Computed values

Within LAK on r2SCAN geometries, an O atom (bonded to 1 Ga and 2 Zn; 3.27 Å from the defect) at an O vacancy holding two H (charge +2; as one H on metal and a hydroxyl; the missing O was bonded to 1 In, 1 Ga and 1 Zn; nearest metals Ga at 1.8 Å, In at 2.1 Å, Zn at 2.6 Å, Ga at 3.1 Å and Zn at 3.8 Å) in amorphous InGaZnO4 of low density (4.75 g/cm³) (remark: such values missed their lab check; a learned potential made the glass) is found to have a ¹⁷O quadrupolar coupling constant C_Q of 4.56 MHz.
hydroxylated α-Al2O3(0001) (15.3 bridging OH per nm²) with adsorbed CO (0.73 intact molecules per nm²) was studied in r2SCAN+rVV10, where its surface distortion energy equals 0.00 eV, its adsorbate strain energy (distortion/interaction analysis) equals 0.00 eV, its E_int between the deformed adsorbate and surface equals -0.23 eV, its nonlocal correlation contribution to the adsorption energy (dispersion) equals -0.10 eV, its change in zero-point energy upon adsorption equals 0.03 eV and its harmonic wavenumber of the highest-frequency adsorbate mode equals 2173 cm-1.
monoclinic ZrO2, space group P21/c, doped with yttrium (6.25% of cation sites) and containing 1.56% compensating oxygen vacancies (epitaxially strained to the (001) plane of the polar phase at -3% biaxial strain, in its own lowest-energy orientation, single Zr30Y2O63 SQS) was studied in PBEsol (remark: not checked against measurements), where its shortest cell edge in the pseudocubic setting equals 4.914 Å, its intermediate pseudocubic lattice constant equals 5.107 Å and its max(a_pc, b_pc, c_pc) equals 5.448 Å.
a t-HfO2 (101) slab in vacuum (P42/nmc, 6 cation layers) (3.6 × 3.6 × 5.2 Å cell setting, bare surfaces, 2 Hf replaced by In in the 2nd cation layer and 1 O removed from the slab per 45 Å² cell) was studied in PBEsol on r2SCAN+rVV10 geometries (remark: the same calculation in r2SCAN+rVV10 missed its lab check; the doped film is only metastable; the doped film is only metastable with the dopants in the middle), where its segregation energy from the film's middle (negative if favorable) equals -0.758 eV per In.
The recoil ejection of F from the surface of pristine TiN(100) after an uptake of 5.6 F atoms nm⁻² (outward normal impulse on an outermost fluorine atom bound to 1 surface titanium atom, recoil energy 6.625 eV, one trajectory in a 0.71 nm² simulation cell at 0 K) was studied in r2SCAN molecular dynamics (remark: the fragment may still share charge with the slab where its flight was stopped), where its F rise (t = 6.85 fs) equals 0.53 Å, its F rise (t = 14.96 fs) equals 1.07 Å, its F rise (t = 23.1 fs) equals 1.51 Å, its F rise (t = 34.72 fs) equals 2.04 Å and its F rise (t = 47.89 fs) equals 2.58 Å.
A surface In atom (bonded to 4 O, and to Cl of the adsorbate; 1.0 Å below the adsorbate-free surface's top heavy atom) beside reacted MoO2Cl2 (split into ClMoO2 (on In and O) and Cl (on In)) on bare bixbyite In2O3(111) (coverage 0.56 per nm²) was studied in PBEsol ΔSCF on r2SCAN+rVV10 geometries (remark: its lab check passed, but had no case like this; its calibration, in a metal, may not carry over; other products may be lower), where its In 3d5/2 binding energy (referenced to the vacuum level of the adsorbate-free surface, calibrated to one measured line) equals 449.84 eV.
Within r2SCAN+rVV10 with HSE06 band edges, an O_{Se} center in cristobalite-like germanium(IV) selenide (space group I-42d) (remark: a further charge may be stable) is found to have a most positive thermodynamically stable charge state of 0.00 e.
monoclinic ZrO2, space group P21/c, doped with manganese (9.38% of cation sites) and containing 4.69% compensating oxygen vacancies (relaxed lattice parameters and positions (zero stress), one Zr29Mn3O61 SQS, no configurational averaging) was studied in r2SCAN+rVV10 (remark: not checked against measurements), where its shortest cell edge in the pseudocubic setting equals 5.157 Å, its intermediate pseudocubic lattice constant equals 5.187 Å and its max(a_pc, b_pc, c_pc) equals 5.312 Å.
Within r2SCAN+rVV10//rev-vdW-DF2, Ta(NH2)Cl4(ads) → Ta(NH)Cl4(ads) + H(ads) on ε-TaN(10-11) (N termination) (remark: the same calculation in rev-vdW-DF2 missed its lab check; a bond is so stretched that an adsorbate may be little more than its pieces; a lower path, on which other bonds change too, may exist; the barrier may be far too high, as the path may not begin at the reactant's lowest pose) is found to have an activation energy (E_a) relative to the adsorbed reactant state of 1.50 eV.
Within ωB97M-V with measured sublimation enthalpies, the reaction Mo((CH3)3CN)2Cl2(g) + 2/3 BH3(g) → Mo(s) + 2 CH3C(CH2)CH3(g) + 2/3 BCl3(g) + 2 H2(g) + N2(g) (remark: this method missed its lab check) is found to have a heat of reaction at 298 K (ΔH) of -0.73 eV.
Within CCSD(T)//ωB97X-D3(BJ), gaseous SiI3 (name: triiodosilyl radical) (remark: not checked against measurements) is found to have an ionization energy without geometry relaxation of 7.91 eV, an EA_vert of 2.33 eV, an electron affinity (adiabatic) of 3.25 eV and a vertical photodetachment energy of the anion of 3.67 eV.
Within PBEsol, the (-201) twin plane in monoclinic HfO2 (remark: not checked against measurements) is found to have a work of separation of the interface of 1.87 J/m^2.
Within r2SCAN+rVV10//rev-vdW-DF2, the reaction Pt(CH3)2(cod)(g) + SiH2I2(g) → PtSi(s) + 4 C2H2(g) + 3 H2(g) + 2 CH3(g) + 2 I(g) (cod: 1,5-cyclooctadiene) (remark: this method missed its lab check, putting depositions too far uphill) is found to have a reaction energy (electronic) of 15.34 eV, a reaction free energy at 200 °C with each gas at 1 bar of 8.01 eV, a reaction free energy at 300 °C with each gas at 1 bar of 6.71 eV and a reaction free energy at 400 °C with each gas at 1 bar of 5.40 eV.
Within r2SCAN+rVV10, a Hf atom (in C6H17HfN2O2; bonded to 2 N and 2 O, and to 2 O of the surface) of the adsorbed product of the step O-Hf(NEtMe)3* + H2O2 → O-Hf(NEtMe)2(OOH)* + HNEtMe (earlier: Hf(NEtMe)4 binds at O-H and loses NEtMe as HNEtMe) on (101) surface of α-cristobalite SiO2 with a single-silanol density of 4.9 nm⁻² (at a coverage of 0.61/nm²) (remark: the product may have lower forms) is found to have a perpendicular height above the outermost heavy atom of the adsorbate-free substrate of 1.3 Å.
Within optB88-vdW//rev-vdW-DF2, the H2O(a) + O(a) → 2 OH(a) step at the ruthenium (0001) surface (remark: the same calculation in rev-vdW-DF2 missed its lab check) is found to have an activation energy relative to the separately adsorbed reactants of 0.54 eV.
Within ωB97M-V//ωB97X-D3(BJ), gaseous SnCl(NMe2) (name: chloro(dimethylamido)tin) is found to have a ΔE_relax (anion, neutral geometry → anion geometry) of -0.29 eV.
Within r2SCAN ΔSCF, Pt on Si's site in β-Si3N4 (space group P63/m) (charge 0, atom: N with 3 Si at 1.78 to 1.81 Å and 1 Pt at 2.45 Å, 2.5 Å from the defect) (remark: such values missed their lab check) is found to have a nitrogen 1s core-electron binding energy minus its value at the same site in the defect-free lattice of 0.91 eV, a N 1s core-level binding energy shift relative to the average over N sites in the perfect crystal of 1.01 eV, an initial-state component of the nitrogen 1s XPS chemical shift, referenced to the same crystallographic site in the defect-free host of 1.48 eV and a core-hole screening component of the nitrogen 1s XPS chemical shift vs. the same crystallographic site in the defect-free crystal of -0.57 eV.
Within PW6B95-D3(BJ)//ωB97X-D3(BJ), the gas-phase ligand exchange MoOCl4 + Al(C2H5)3 → MoO(C2H5)Cl3 + Al(C2H5)2Cl (remark: not checked against measurements) is found to have a 298 K activation enthalpy for the singlet channel measured from the separated-reactant asymptote of -45.1 kJ/mol.
Sn segregant at the O-terminated Rh(111)/SiO2(0001) coincidence interface (SiO2 as α-quartz) (0.81 nm² of interface per solute atom, surface cell ratio 13:4, relative rotation 13.9°, residual SiO2 strain -1.5% / -1.5%) was studied in PBEsol (remark: the same calculation in r2SCAN missed its lab check; an idealized interface, with no sites tried inside the SiO2; the fracture surfaces are metastable; the bare oxygen-rich face may have a lower form), where its solute-induced change in the work of separation per solute atom in the Rice-Wang model, solute on the Rh side after fracture (negative = embrittling) equals -1.48 eV.
Within PBEsol ΔSCF on HSE06 geometries, an O atom (bonded to 1 H at 1.01 Å, 1 Ga at 1.97 Å and 2 In at 2.17 to 2.42 Å; bonded to the added H; 4.1 Å into the amorphous InGaZnO4 from the interface) at Sn on Ga's site with added H (charge +2; 3.1 Å into the amorphous InGaZnO4 from the interface) in a stack of a-SiO2-coated a-InGaZnO4 (remark: atoms' shifts narrowly missed their lab check; one small model of the interface) is found to have a ΔBE (O 1s, same atom, with defect minus without) of 2.08 eV, an initial-state contribution to the O 1s core-level shift relative to the same atom without the defect of 1.69 eV and a contribution of final-state screening to the oxygen 1s XPS shift compared with the same atom without the defect of 0.39 eV.
Within rev-vdW-DF2, B in place of one Co atom 3.8 Å below the Co/Si-terminated CoSi2(110) surface is found to have a height h of B above the top atoms of the bare surface of -3.83 Å, a B displacement from the ideal lattice site of 0.03 Å, a shortest B–Si distance of 2.27 Å, a Bader effective charge of B of -1.41 e and a largest shift in a host atom's position of 0.11 Å.
A Ga atom (bonded to 5 O; 3.39 Å from the defect) at interstitial H (charge -1; as H on metal; nearest metals Ga at 1.6 Å, Ga at 2.5 Å, In at 2.7 Å, Ga at 2.9 Å and Ga at 3.4 Å) in amorphous In-Ga-Zn oxide (In:Ga:Zn = 1:4:1) was studied in r2SCAN (remark: not checked against measurements; a learned potential made the glass; usually not the lowest form at this charge; without the cell's charged background, about 0.2 eV higher per unit of positive charge; with the core hole its sign may differ), where its Ga 1s BE shift (initial state only) vs. mean Ga BE of the defect-free film equals -0.34 eV and its initial-state ΔBE(Ga 1s) vs. the same atom without the defect equals 0.01 eV.
Within RPBE//rev-vdW-DF2, the reaction H2O* + O* → 2 OH* on Mo/Si-terminated tetragonal MoSi2(110) (remark: a lower minimum lies just before the saddle) is found to have an activation energy relative to the separately adsorbed reactants of 0.34 eV.
Within rev-vdW-DF2, Co adatom overlayer on Al/Co-terminated CoAl(110) (supercell area of 0.91 nm²) (remark: at best metastable in rev-vdW-DF2; lies above a mixture of thinner and denser layers in rev-vdW-DF2) is found to have a φ (coverage 18.6 nm⁻²) of 5.35 eV and an average QTAIM (Bader) charge per adsorbate at 18.6 nm⁻² of -0.23 e.
Li migration by the vacancy mechanism in Al3Sc (space group Pm-3m) (on Al's site, paired with a vacancy of Al) was studied in optB86b-vdW on r2SCAN geometries (remark: not checked against measurements; activation energies built on it missed their lab check), where its migration barrier in all three dimensions equals 0.98 eV and its energy of the highest solute–vacancy exchange transition state above the lowest-energy solute–vacancy pair equals 0.68 eV.
An In atom (bonded to 5 O and 1 H; to 5 O without the defect; 1.94 Å from the defect) at interstitial H (charge -1; as H on metal; nearest metals In at 1.8 Å, In at 2.0 Å, In at 2.9 Å, Zn at 3.0 Å and Zn at 3.0 Å) in amorphous In-Ga-Zn oxide (In:Ga:Zn = 1:1:2) was studied in LAK on r2SCAN geometries (remark: such values missed their lab check, which had only other elements; a learned potential made the glass; usually not the lowest form at this charge; includes a lasting rearrangement of the glass), where its ¹¹⁵In nuclear quadrupole coupling constant (C_Q) equals 175 MHz.
B on Si's site next to S on Si's site in diamond cubic Si (space group Fd-3m) (charge +1, atom: Si with 1 S at 2.33 Å and 3 Si at 2.35 to 2.37 Å, 2.3 Å from the defect) was studied in r2SCAN ΔSCF (remark: such values missed their lab check; one k-point can split like atoms by about 0.3 eV; the frozen core may make Si's shifts 10 to 20% too large), where its Si 2p binding energy shift with respect to the pristine bulk equals 1.22 eV, its initial-state component of the silicon 2p XPS chemical shift, referenced to the defect-free host equals 1.22 eV and its ΔE_B(Si 2p) due to final-state effects (vs. the pristine host) equals 0.00 eV.
Within rev-vdW-DF2, CH3CH2CH2CH* on Si-terminated C54-TiSi2(111) is found to have a shortest C–Si bond length between adsorbate and surface of 1.90 Å, a shortest C–Ti bond length between adsorbate and surface of 2.46 Å, a shortest H–Ti bond length between adsorbate and surface of 2.09 Å and a maximum C-C bond length within the adsorbate of 1.55 Å.
Within B2GP-PLYP-D3(BJ)//ωB97X-D3(BJ), the gas-phase ion-pair formation e⁻ + WCpH → WCp⁺ + H⁻ + e⁻ (remark: not checked against measurements; a ground state's spin is unsure) is found to have a thermodynamic threshold (T = 0 K) of 9.31 eV.
A W_{Dy} center in bixbyite dysprosium sesquioxide (8a site, CN = 6 (O), d_avg = 2.28 Å) was studied in r2SCAN with HSE06 band edges (remark: spin-orbit coupling matters here, and is left out; less sure for a partly filled d or f shell; the host's gap may be too narrow), where its trap level E_t − E_v (3+/2+) equals 2.74 eV, its trap depth E_c − E_t (3+/2+) equals 2.71 eV, its trap level E_t − E_v (2+/1+) equals 3.53 eV, its trap depth E_c − E_t (2+/1+) equals 1.92 eV, its trap level E_t − E_v (1+/0) equals 4.02 eV and its trap depth E_c − E_t (1+/0) equals 1.43 eV.
Within r2SCAN+rVV10, an adatom of Cu on free-standing monolayer 2H-MoTe2 (remark: the same atoms are lower as another defect; not checked against measurements) is found to have a binding energy of the free neutral atom to the sheet (positive if bound) of 1.77 eV.
Within B3LYP-D4/C-PCM with no outer waters, aqueous-phase [Ge(H3SiO4)(OH)3] (tetrahedral, singlet, ligand bound by 1 O, protonated at O ×3; ligand, in any protonation state: silicate) is found to have an O–H bond length for the most positively charged H of 0.969 Å, a zero point energy E_ZP of 229.6 kJ/mol and a coordination number of germanium of 4.